DFT results

Ge4 N8 Si1 Sn1 (R3m), neutral vacancy on the Ge sublattice (4-fold site), 28 atoms per supercell, pure elements as reference by MACE-MPA-0 (machine-learned potential) → formation energy 5.97 eV
Cr1 P1, (100) slab, ca. 8 Å thick by r²SCAN → density of states within about 0.2 eV of the Fermi level 0.928 states/eV per atom
Mg2 S1 Se1 (Cm) by GGA-PBEsol → density 2.732 g/cm³, mean distance to the nearest neighbour 2.477 Å, lattice constant a 7.143 Å, lattice constant b 12.36 Å, lattice constant c 6.593 Å, β of the conventional cell 90.00 °
B1 Ga2 P2 Sb1 (P1) by LDA (remark: doubtful: the gap is so narrow that the bands may be inverted) → mean electron effective mass 0.26 electron masses
Mg5Au (R32) by r²SCAN → lattice constant a 5.304 Å, lattice constant c 14.67 Å
(001) As2 Co1 Li2 Mn1 surface (P-4m2), 6.2 Å thin film by GGA-PBE (remark: doubtful) → mean distance to the nearest neighbour 2.527 Å, distance between the film's outermost nuclei 3.981 Å, shortest distance between two atoms 2.417 Å
vacancy-ordered double perovskite K₂PtBr₆, S-on-Br substitution, 1/24 substitution by revTPSS → net spin moment of the cell 1 μB, largest spin moment on one atom 0.444 μB
Ti3CN2 (P-3m1), neutral N vacancy, 24-atom cell by LAK → density of states within about 0.4 eV of the Fermi level 0.359 states/eV per atom
(11-20) Mg1 Te2 Zn1 surface (P3m1), 4.4 Å thin film by GLLB-SC → calculated smallest direct gap 4.987 eV
Mg1 O2 Zn1 (C2/m) by RPBE+D3 (remark: doubtful: it includes the strain energy of another functional's geometry) → formation energy -1.96 eV per atom
HfZrS4 (P-1) by PBE+D3(BJ) → volume 21.7 Å³ per atom
CdZn5S4Te2 (Cm) by GGA-PBEsol → formation energy -0.61 eV per atom